{"compound": "beta-Ga2O3", "space_group": "C2/m", "system": "F on O's site next to N on O's site, charge 0, on the O site with 3 Ga at 1.84 to 1.94 Å and the O site with 4 Ga at 1.87 to 2.07 Å", "method": "r2SCAN", "remark": "such values missed their lab check, which had only other elements", "initial-state Ga 2p BE shift vs. the perfect crystal (avg. of 2 atoms, 1.6 Å from defect center) [eV]": 0.04, "Ga 2p binding energy shift relative to defect-free bulk in the initial-state approximation (single atom 2.6 Å from the defect centre) [eV]": -0.28, "initial-state Ga 2p core-level binding-energy shift relative to the perfect crystal (single atom 3.1 Å from the defect center, lower value of the 2 inequivalent sites at that distance) [eV]": -0.30, "Ga 2p BE shift vs. defect-free bulk in the initial-state approximation (single atom 3.1 Å from the defect centre, higher-valued of 2 environments at this distance) [eV]": 0.52}
{"compound": "gas-phase dissociative ionization e⁻ + InMe(dmae) → In(dmae)⁺ + CH3 + 2 e⁻", "system": "dmae: 2-dimethylaminoethoxo", "method": "ωB97M-V//ωB97X-D3(BJ)", "remark": "not checked against measurements", "minimum energy thermochemically required for the reaction at 0 K [eV]": 8.41}
{"compound": "the 180° domain wall on (11-20) in wurtzite LiI", "system": "the armchair inversion boundary, at +3% biaxial strain across the polar axis", "method": "HSE06 on r2SCAN+rVV10 geometries", "remark": "not checked against measurements; small changes of the gap are unreliable", "calculated E_gap (of a single domain, on the supercell's k-mesh) [eV]": 5.2, "calculated E_gap (with the walls, on the supercell's k-mesh) [eV]": 5.2, "upward shift of the valence band top from its single-domain position [eV]": 0.02, "conduction band edge relative to a single domain's [eV]": 0.00}
{"compound": "reaction [Sn(H2O)5]²⁺ + C2H6O7P2²⁻ ⇌ [Sn(C2H6O7P2)(H2O)3] + 2 H2O in aqueous solution", "system": "ligand, in any protonation state: 1-hydroxyethane-1,1-diphosphonate", "method": "PBE0-D3(BJ)/SMD//B3LYP-D4 with no outer waters", "remark": "the same calculation in ωB97M-V/SMD missed its lab check; the method's mean absolute error on like measurements is 8.8 log units", "log10 of the stability constant at 25 °C": 19.9}
{"compound": "Si–C bond cleavage in the SiC or SiCO cluster model Si(OH)3-CH(SiH3)2 by HF in aqueous solution", "system": "plus 3 explicit H2O, etchant conc. 1 M, proceeding associatively", "method": "ωB97M-V/C-PCM//B3LYP-D4", "remark": "this method missed its lab check; the change with temperature is unreliable", "log10 k (Eyring, per bond, k in s⁻¹, 80 °C, 1 M etchant)": -10.2}
{"compound": "the transition state of the gas-phase protolysis Rh(CH2CHCH2)3 + HN(CH3)2 → Rh(CH2CHCH2)2(N(CH3)2) + CH3CHCH2", "system": "singlet path", "method": "ωB97X-D3(BJ)", "d(H–C) of the forming bond [angstrom]": 1.32, "MBO of the forming H–C bond": 0.67}
{"compound": "reaction Ni(Me-amd)2* → Ni(CH3NC(CH3)NCH2)(Me-amd)* + H* on Ni/Si-terminated NiSi(111)", "system": "Me-amd: N,N'-dimethylacetamidinate", "method": "optB88-vdW//rev-vdW-DF2", "remark": "the same calculation in rev-vdW-DF2 missed its lab check", "intrinsic activation energy of the surface step, from the adsorbed reactant [eV]": 1.42, "energy of the activated complex relative to the reactant in the gas phase [eV]": -3.54}
{"compound": "gas-phase dissociative ionization e⁻ + MoCl5(SMe) → MoCl4(SMe) + Cl⁺ + 2 e⁻", "method": "ωB97M-V//ωB97X-D3(BJ)", "remark": "not checked against measurements; spin-contaminated", "minimum energy thermochemically required for the reaction at 0 K [eV]": 14.09}
{"compound": "pristine TiN (100) facet", "system": "surface Ti atom (bonded to 5 N, and to N of the adsorbate; 0.1 Å below the adsorbate-free surface's top heavy atom) beside intact adsorbed NMe3, areal coverage of 0.86 per square nanometer", "method": "r2SCAN on r2SCAN+rVV10 geometries", "Q_Bader of Ti (ground state) [e]": 1.86, "q_Bader(Ti) with the core hole (hole charge included) [e]": 1.48}
{"compound": "SiHCl3 adsorbed on bare cubic TaN(100), distorted", "system": "coverage 0.65 per nm², intact", "method": "r2SCAN+rVV10", "remark": "partly dissociated, with a bond stretched by over 18%; the thin slab distorts; the surface is metastable, as it has a lower form; at best metastable, as a reacted form is lower in r2SCAN+rVV10", "surface deformation energy [eV]": 0.97, "adsorbate contribution to the deformation energy [eV]": 5.23, "interaction energy between the distorted adsorbate and distorted surface [eV]": -9.24, "nonlocal correlation contribution to the adsorption energy (dispersion) [eV]": -0.59, "adsorption ΔZPE [eV]": -0.02, "highest adsorbate harmonic frequency [cm⁻¹]": 2175}
{"compound": "reaction OH* → H* + O* on Co/Si-terminated CoSi(100) precovered with 15.4 Si per nm²", "system": "in-plane cell area 1.17 nm²", "method": "rev-vdW-DF2", "remark": "this method missed its lab check on clean surfaces' barriers; the surface itself rearranges; the barrier may be too high, as the path starts above the reactants' lowest state", "intrinsic activation energy of the surface step, from the adsorbed reactant [eV]": 1.19}
{"compound": "beta-Si3N4", "system": "substitutional niobium impurity at the silicon site (Nb_Si), net charge +1 e", "method": "r2SCAN + T-matrix", "remark": "not checked against measurements; the defect's scattering is probably a little low; a weak resonance can come from the cell's size; this method makes the pure crystal's conductivity far too high", "resonance frequency for phonon scattering [THz]": 4.6}